| compound | functional | energy from the start [eV] |
|---|---|---|
| Si: the Si(001) surface with 2 Sn and 1 H added, structure 8a2a2d | PBEsol | -0.58 |